monoclinic InGaZnO<sub>4</sub> in P2/m, monoclinic, H<sub>i</sub>–O<sub>i</sub> pair, Ga and Zn ordered in rows, charge -1, C1 but nearly Cs symmetry, local vibrational mode: the highest of 4 found about its light atoms, mainly a stretch of O-H
functional: DFT (r2SCAN)
remark: the defect has a further local mode, which wasn't calculated
fraction of the mode's kinetic energy localized on the defect's H atom: 0.95
fraction of the mode's kinetic energy localized on the defect's O atom: 0.05

Si-I, B<sub>Si</sub>–O<sub>i</sub> pair, charge -1, C1 but nearly Cs symmetry, local vibrational mode: the 3rd highest of 5
functional: DFT (r2SCAN)
fraction of the mode's kinetic energy localized on the defect's B atom: 0.77
kinetic energy distribution (KED) fraction for one silicon atom 1.62 Å from the defect's oxygen: 0.08
kinetic energy distribution (KED) fraction for one silicon atom 2.04 Å from the defect's boron: 0.07
mode KE fraction on one Si at 2.09 Å from defect B (higher of 2 values): 0.03
squared amplitude of the normalised mass-weighted eigenvector on a Si atom 2.09 Å from the defect B, smaller of 2 such values: 0.03
angular deviation from ⟨100⟩ of the motion of the boron atom in the defect: 6 degrees

4H-SiC, N<sub>i</sub>–O<sub>i</sub> pair, 4H polytype, charge -1, Cs symmetry, local vibrational mode: the 4th highest of 5, mostly of atoms other than the defect's N and O
functional: DFT (r2SCAN)
remark: may lie within the host's longitudinal optical band
kinetic energy distribution (KED) fraction for one carbon atom 1.42 Å from the defect's nitrogen: 0.75
fraction of the mode's kinetic energy on a nearby Si atom (larger contribution of 2 such atoms): 0.09
squared amplitude of the normalized mass-weighted eigenvector on a nearby Si atom (smaller value of 2 such atoms): 0.09

beta-Si<sub>3</sub>N<sub>4</sub>, Mg<sub>Si</sub>–Si<sub>N</sub> pair, charge +3, C1 but nearly Cs symmetry, local vibrational mode: the highest of 2, mainly a stretch of N-Si
functional: DFT (r2SCAN)
remark: may depend on the cell's size and k-points; may lie within the host's longitudinal optical band
normalized kinetic energy distribution (KED) weight in the mode for a neighboring N atom 1.67 Å away from the defect's Si: 0.57
fraction of the mode's kinetic energy localized on the defect's Si atom: 0.11

alpha-Al<sub>2</sub>O<sub>3</sub> in R-3c, rhombohedral, La<sub>Al</sub>–H<sub>i</sub> pair, charge -1, C1 symmetry, local vibrational mode: the 2nd highest of 3
functional: DFT (r2SCAN)
fraction of the mode's kinetic energy localized on the defect's H atom: 0.95
normalized kinetic energy distribution (KED) weight in the mode for a neighboring O atom 2.10 Å away from the defect's H: 0.02
angle between the c axis and the displacement of the defect H atom: 79 degrees

monoclinic HfO<sub>2</sub> in P2<sub>1</sub>/c, monoclinic, S<sub>O</sub>–Sr<sub>Hf</sub> pair, charge +4, at a 3-fold site of O, C1 symmetry, local vibrational mode: the 2nd highest of 3, mainly a stretch of O-S
functional: DFT (r2SCAN)
normalized kinetic energy distribution (KED) weight in the mode for a neighboring O atom 1.55 Å away from the defect's S: 0.57
fraction of the mode's kinetic energy localized on the defect's S atom: 0.35

wurtzite GaN in P63mc, Al on Ga's site next to interstitial H, charge +1, Cs symmetry, local vibrational mode: the 6th highest of 6, in a phonon gap
functional: DFT (r2SCAN)
fraction of the mode's kinetic energy localized on the defect's Al atom: 0.46
normalized kinetic energy distribution (KED) weight in the mode for a neighboring N atom 1.01 Å away from the defect's H: 0.07
proportion of the vibrational mode's kinetic energy carried by an N neighbour 1.88 Å away from the Al of the defect (greatest share of 3 such neighbours): 0.04
proportion of the vibrational mode's kinetic energy carried by an N neighbour 1.88 Å away from the Al of the defect (2nd greatest share of 3 such neighbours): 0.03
KE(N)/KE(mode) for N at 1.88 Å from defect Al (3rd highest ratio of 3 such atoms): 0.03
angle between the c axis and the displacement of the defect Al atom: 63 degrees

monoclinic ordered Hf<sub>0.5</sub>Zr<sub>0.5</sub>O<sub>2</sub> in Pc, monoclinic, C<sub>O</sub>–H<sub>i</sub> pair, polar orthorhombic phase, Hf and Zr in alternate (001) planes, charge +1, at a 3-fold site of O, C1 symmetry, local vibrational mode: the highest of 4, mainly a stretch of C-H
functional: DFT (r2SCAN)
remark: the structure may be metastable in r2SCAN
fraction of the mode's kinetic energy localized on the defect's H atom: 0.93
fraction of the mode's kinetic energy localized on the defect's C atom: 0.07

alpha-quartz SiO<sub>2</sub>, B<sub>Si</sub>–C<sub>Si</sub> pair, charge 0, C1 symmetry, local vibrational mode: the highest of 6, mainly a stretch of O-C
functional: DFT (r2SCAN)
fraction of the mode's kinetic energy localized on the defect's C atom: 0.64
normalized kinetic energy distribution (KED) weight in the mode for a neighboring O atom 1.20 Å away from the defect's C: 0.35
angle between the c axis and the displacement of the defect C atom: 56 degrees

bixbyite In2O3 in Ia-3, Al on In's site next to C on O's site, charge +4, C1 symmetry, local vibrational mode: the 2nd highest of 7 found about its light atoms, mainly a stretch of O-C
functional: DFT (r2SCAN)
remark: further local modes may be missing
fraction of the mode's kinetic energy localized on the defect's C atom: 0.66
normalized kinetic energy distribution (KED) weight in the mode for a neighboring O atom 1.28 Å away from the defect's C: 0.32
angular deviation from ⟨111⟩ of the motion of the carbon atom in the defect: 12 degrees

α-Ge, O<sub>Ge</sub>, at the measured lattice, charge 0, C2v symmetry, local vibrational mode: the 2nd highest of 2
functional: DFT (r2SCAN)
remark: less sure, as it changed much in a smaller cell
fraction of the mode's kinetic energy localized on the defect's O atom: 0.36
mode KE fraction on one Ge at 1.84 Å from defect O (higher of 2 values): 0.28
squared amplitude of the normalised mass-weighted eigenvector on a Ge atom 1.84 Å from the defect O, smaller of 2 such values: 0.28
angular deviation from ⟨100⟩ of the motion of the oxygen atom in the defect: 0 degrees

β-Ga<sub>2</sub>O<sub>3</sub> in C2/m, monoclinic, Fe<sub>Ga</sub>–H<sub>i</sub> pair, charge +1, at a 6-fold site of Ga, Cs symmetry, local vibrational mode: the 3rd highest of 3, a bend or wag of H across its bond to O
functional: DFT (r2SCAN)
fraction of the mode's kinetic energy localized on the defect's H atom: 0.96
normalized kinetic energy distribution (KED) weight in the mode for a neighboring O atom 1.06 Å away from the defect's H: 0.02

zinc-blende ZnSe, V<sub>Se</sub>–H<sub>i</sub> pair, charge +1, C2v symmetry, local vibrational mode: the 2nd highest of 3, a bend or wag of H across its bonds to Zn and Zn
functional: DFT (r2SCAN)
fraction of the mode's kinetic energy localized on the defect's H atom: 0.99
angular deviation from ⟨100⟩ of the motion of the hydrogen atom in the defect: 0 degrees

monoclinic ZrO2 in P21/c, interstitial C, charge +2, C1 symmetry, local vibrational mode: the highest of 3
functional: DFT (r2SCAN)
fraction of the mode's kinetic energy localized on the defect's C atom: 0.63
normalized kinetic energy distribution (KED) weight in the mode for a neighboring O atom 1.31 Å away from the defect's C: 0.27
normalized kinetic energy distribution (KED) weight in the mode for a neighboring O atom 1.32 Å away from the defect's C: 0.09